{"compound": "clean In0.5Ga0.5As(110) slab", "system": "O atom (bonded to 2 H, and to Ga of the surface) of intact adsorbed H2O, surface coverage 0.69 nm⁻²", "method": "r²SCAN ΔSCF on r²SCAN+rVV10 geometries", "remark": "its lab check passed, but had no case like this; the alloy is an ordered stand-in", "O 1s core-level binding energy (CLBE, from the surface's pre-adsorption vacuum level, aligned to one measured peak) [eV]": 538.50}
{"compound": "I-precovered Mo(110) (5.3 I per nm²) with adsorbed CHOH", "system": "periodic surface cell of 1.12 square nanometres", "method": "rev-vdW-DF2", "remark": "this method missed its lab check on clean surfaces; an adsorbed state may be short-lived", "adsorption energy difference from the bare surface (positive if weaker) [eV]": 0.65}
{"compound": "monoclinic hafnium(IV) oxide", "space_group": "P2_1/c", "system": "yttrium-sulfur pair (YHf–SO), charge 0, spin 1/2, on the O site with 3 Hf at a mean 2.08 Å, about C1 symmetry, nucleus: Hf with 6 O at 2.05 to 2.24 Å and 1 S at 2.44 Å, 2.44 Å from the atom with the most spin", "method": "DD-PBE0 on HSE06 geometries", "remark": "this charge is never the stable one", "N↑ − N↓ in the atom's Voronoi cell [electrons]": 0.011}
{"compound": "hexagonal 2H-MoSe2 (P63/mmc) with Se sites 1.56% occupied by Cl (5.0×10²⁰ dopants/cm³)", "system": "3D bulk layered phase, charge-neutral ordered dopants, undoped r2SCAN+rVV10 cell, 3m dopant site, no spin-orbit", "method": "TASK on r²SCAN+rVV10 geometries", "remark": "not checked against measurements; another form is close in energy, and other methods may prefer it; its carriers are neither clearly free nor bound; the conduction band edge is ill-defined", "change in energy on doping of the lowest component of the split majority-spin conduction band edge [eV]": -0.202, "spectral weight of the lowest-energy component of the split conduction band edge Ec for majority-spin electrons [%]": 15, "dopant-induced energy shift of the second-lowest level arising from conduction-band-edge splitting in the majority-spin channel [eV]": -0.076, "share of spectral weight in the second-lowest sublevel of the split CBM, majority spin [%]": 27, "energy shift with doping of the third-lowest level split from the conduction band edge (majority spin) [eV]": -0.017, "w3 of the split conduction band minimum (majority spin) [%]": 40}
{"compound": "TS1 for aqueous H2O2 oxidation of the Al-P bond in the AlP cluster Al(OH)2(H2O)-PH2", "system": "3 further explicit waters, etchant at 1 mol/L, multistep oxidation; at this point: H transfer", "method": "B3LYP-D4/C-PCM", "length of the Al–P bond to the leaving group [Å]": 2.401, "imaginary-mode frequency νi (magnitude) [cm^-1]": 1096}
{"compound": "corundum (aluminum(III) oxide)", "system": "silicon-lanthanum pair (SiAl–LaAl), charge -1, atom: Al with 6 O at 2.00 to 2.04 Å and 1 Si at 2.30 Å, 2.3 Å from the defect", "method": "PBEsol ΔSCF on r²SCAN geometries", "remark": "such values missed their lab check, which had only other elements", "Al 2p core-level binding energy shift from the defect-free crystal [eV]": -0.88}
{"compound": "W(001)/orthorhombic Hf0.5Zr0.5O2/W(001) stack with 6.0 extra O atoms per nm²", "system": "O atom (bonded to 2 Zr at 2.06 to 2.49 Å and 2 Hf at 2.16 to 2.23 Å; 2.3 Å from the defect's centre; 4.3 Å into the orthorhombic Hf0.5Zr0.5O2 from the electrode's outer plane that the polarization points towards) at an O vacancy (2.1 Å into the orthorhombic Hf0.5Zr0.5O2 from the electrode's outer plane that the polarization points towards) in a stack", "method": "LAK ΔSCF on r²SCAN geometries", "remark": "atoms' shifts narrowly missed their lab check; one small model of the interface; the stack has a lower, rebuilt form; the shift's zero is unsure by a few tenths of an eV", "O 1s core-level binding-energy shift relative to the mean line 3 to 5.5 Å from the metal in the defect-free orthorhombic Hf0.5Zr0.5O2 [eV]": 0.58}
{"compound": "hafnium zirconate", "space_group": "Cmmm", "system": "lanthanum atom occupying a hafnium lattice site (LaHf)", "method": "DD-RSH-CAM", "remark": "less sure for a partly filled d or f shell; a charge may not be stable; the carriers may be the host's own; this method missed its lab check", "(+/0) CTL above the VBM [eV]": 1.34}
{"compound": "cubic AlMo3", "space_group": "Pm-3n", "system": "interstitial argon diffusion, at 1 bar Ar, assuming a dilute solution and no compound formation", "method": "r²SCAN+rVV10 + harmonic transition-state theory on rescaled r²SCAN geometries and vibrations", "remark": "not checked against measurements", "log₁₀ of the permeability Φ (atoms m⁻¹ s⁻¹) at 100 °C": -160.6, "log₁₀ of the permeability Φ (atoms m⁻¹ s⁻¹) at 400 °C": -82.4, "log₁₀ of the permeability Φ (atoms m⁻¹ s⁻¹) at 800 °C": -46.1}
{"compound": "Al(111) (clean)", "system": "band of the symmetric N-C stretch of CH3 bonded to N (mixed with the rock of CH3 bonded to N; one mode per cell) at the reacting site after the step SiMe3(NMe2) → SiMe3* + NMe2*, slab model with a cell area of 1.1 nm²", "method": "rev-vdW-DF2", "remark": "not checked against measurements; the product may have lower forms", "integrated IR absorption intensity per cell, polarised along the surface normal [km/mol]": 20}
{"compound": "reaction Ir(EtCp)(cod)* → Ir(cod)* + (EtCp)* on Ir(211) precovered with 1.1 (EtCp) per nm²", "system": "1.82 nm² cell, cod: 1,5-cyclooctadiene", "method": "RPBE//rev-vdW-DF2", "remark": "the layer rearranges into a higher form than its reference, and a lower one may exist; an adsorbate's ring lies on the surface, and has nearly left its metal; the barrier may be far too high, as the path may not begin at the reactant's lowest pose; the search may have missed a lower arrangement of the layer; the path may rise further; only an estimate, as no saddle converged; the reactant is unbound in this method, so this means little", "intrinsic activation energy of the surface step, from the adsorbed reactant [eV]": 1.24}
{"compound": "α-SnO", "space_group": "P4/nmm", "system": "N on O's site, charge -1, S4 but nearly D2d symmetry, local vibrational mode: the only one, 2-fold degenerate", "method": "RPBE at r²SCAN's lattice", "remark": "its lab check passed, but had no case like this", "harmonic frequency [cm^-1]": 555}
{"compound": "the reaction CH3CH2CH2* → CH3CHCH2* + H* on Hf/N-terminated HfN(100)", "method": "rev-vdW-DF2", "remark": "this method missed its lab check", "intrinsic activation energy of the surface step, from the adsorbed reactant [eV]": 0.98}
{"compound": "subsurface interstitial N in stepped Rh(211)", "system": "most stable subsurface site at depths of 2.15 to 4.3 Å, 1.4 N per nm²", "method": "rev-vdW-DF2", "wavenumber ν̃ of the lowest of three localised nitrogen vibrations in a static lattice [cm^-1]": 477, "N vibrational frequency (second highest of three modes, frozen lattice) [cm^-1]": 481, "frequency ν of the stiffest of the three localized N modes with the host held fixed [cm^-1]": 488}
{"compound": "N_O near the a-Al2O3/a-InGaZnO4 interface", "system": "2.6 Å into the amorphous Al2O3 from interface 2, at a site bonded to 2 Al, Fermi level at the VBM of amorphous InGaZnO4, against N2 molecules and O2 molecules", "method": "r2SCAN", "remark": "one site in one model; its depth differs with its charge; not checked against measurements", "formation energy, charge state +1 [eV]": 4.30}
{"compound": "aqueous-phase rupture of the Zr–N linkage in ZrF3-NH2, a molecular model of surface-oxidised zirconium nitride, by water alone", "system": "hydrolysis pathway, in pure water, 3 extra water molecules treated explicitly", "method": "r²SCAN-D4/SMD//B3LYP-D4", "remark": "this method missed its lab check; includes the metal's uptake of water; the metal may hold too few waters", "Gibbs energy change ΔG for forming the prereaction complex from the separated reactants at 25 °C [kJ/mol]": -148.0, "Gibbs energy of activation Δ‡G from separated reactants (zirconium–nitrogen bond cleavage, T = 25 °C) [kJ/mol]": -101.6, "Gibbs free energy change from the separated reactants to the product complex at 25 °C [kJ/mol]": -150.4}